* marcasite-type ruthenium ditelluride (Pnnm, orthorhombic), (0 1 0) surface plane, outermost layer Te, subsurface Ru: r2SCAN outer atoms move out from slab middle (Te) 0.02 Å
* MoIn2O6 (P42/mnm, tetragonal), (1 0 1) surface plane, outermost layer InO, subsurface O: r2SCAN outer atoms move out from slab middle (In) -0.93 Å, outer atoms move out from slab middle (O) 0.07 Å
* Bi2Ti (Fddd, orthorhombic), (0 1 0) surface plane, outermost layer a half layer of Ti2Bi2, subsurface Bi: r2SCAN outer atoms move out from slab middle (Ti) -0.31 Å, outer atoms move out from slab middle (Bi) 0.07 Å
* PdLa2Sb2 (P63mc, hexagonal), (10-10) surface plane, outermost layer La (out of La2Sb), subsurface a half layer of Pd2Sb2, LaSb (out of La2Sb) and La2Sb: r²SCAN+rVV10 outer atoms move out from slab middle (La) -0.27 Å
* FeBa2O3F (P4/nmm, tetragonal), (0 0 1) surface plane, outermost layer F, subsurface Ba: r²SCAN+U outer atoms move out from slab middle (F) -0.15 Å
* angelellite (Fe4O11As2) (P-1, triclinic), (1 0 -2) surface plane, outermost layer O, subsurface O and O: r²SCAN+U outer atoms move out from slab middle (O) -0.23 Å
* MoZrGe (Pnma, orthorhombic), (0 0 1) surface plane, outermost layer Zr, subsurface Ge: r2SCAN outer atoms move out from slab middle (Zr) -0.16 Å
* Zn2MgN2 (P-3m1, trigonal), (10-11) surface plane, outermost layer Zn, subsurface N: r2SCAN outer atoms move out from slab middle (Zn) -0.12 Å
* Heusler Ni2MnSb (Fm-3m), (100) surface, ending in half a plane of Ni over MnSb: r2SCAN outer atoms move out from slab middle (Ni) -0.49 Å
* WPO4F (C2/c, monoclinic), (1 1 0) surface plane, outermost layer a half layer of W, subsurface F: r²SCAN+U outer atoms move out from slab middle (W) -1.08 Å
* Sc4RuPt3 (P4/mmm), (001) surface, ending in half a plane of Pt over Sc, Pt, Sc and Ru: r2SCAN outer atoms move out from slab middle (Pt) -0.25 Å
* LuTlSe2 (R-3m, rhombohedral), (10-14) surface plane, outermost layer Se, subsurface TlLu: r²SCAN+rVV10 outer atoms move out from slab middle (Se) -0.02 Å
* ScZrIn2 (P4/mmm), (102) surface, ending in ScZrIn2 over ScZrIn2: r2SCAN outer atoms move out from slab middle (In) 0.11 Å, outer atoms move out from slab middle (Sc) 0.03 Å, outer atoms move out from slab middle (Zr) -0.15 Å
* Ca2GeB2O7 (P-421m, tetragonal), (1 0 0) surface plane, outermost layer O, subsurface Ca: r2SCAN outer atoms move out from slab middle (O) 0.03 Å
* CsCl-type LiHg (Pm-3m), (100) surface, ending in half a plane of Li over Hg: r2SCAN outer atoms move out from slab middle (Li) -0.28 Å
* rh-indium oxide, (0001) surface plane, outermost layer In, subsurface 3 O: r2SCAN outer atoms move out from slab middle (In) -0.70 Å